[r²SCAN] intermetallic RuRh2Co(11-20) [R-3m], 6.6 Å thin film: net magnetic moment μ = 0.76 Bohr magnetons per atom